First-principles data

## VPt6In [P4/mmm, tetragonal]
r²SCAN results
resistivity × MFP, worst axis: 27.1 ×10⁻¹⁶ Ω m²